Calculated properties

When the Mg-In compound MgIn2 (I4/mmm) (+4.5% [110] uniaxial strain) is calculated with DFT-PBEsol (remark: without LO-TO splitting), the top optical phonon is 183 cm-1.